First-principles data

We ran r²SCAN on a Si vacancy with added 2 H near the interface of SiO2 on the polar faces of 4H-SiC (3.2 Å into the 4H-SiC from interface 1, the Si face, (0001), of 4H-SiC against SiO2) (remark: one site in one model; not checked against measurements) and found that its binding energy (positive if bound) relative to 2 separate atoms of interstitial H 7.0 Å into the 4H-SiC (Fermi level at mid-gap of 4H-SiC) is 8.17 eV and its binding energy (positive if bound) relative to 2 separate atoms of interstitial H 7.0 Å into the 4H-SiC (Fermi level at the CBM of 4H-SiC) is 5.77 eV.